the gas-phase silylation MoCl4 + SiH4 → Mo(SiH3)Cl3 + HCl / transition-state theory with Eckart tunneling on PW6B95-D3(BJ)//ωB97X-D3(BJ) (remark: not checked against measurements) / log10 k at 100 °C (high-pressure limit, k in cm³ molecule⁻¹ s⁻¹): -30.8 / log10 k at 200 °C (high-pressure limit, k in cm³ molecule⁻¹ s⁻¹): -26.9 / log10 k at 300 °C (high-pressure limit, k in cm³ molecule⁻¹ s⁻¹): -24.3 / log10 k at 400 °C (high-pressure limit, k in cm³ molecule⁻¹ s⁻¹): -22.4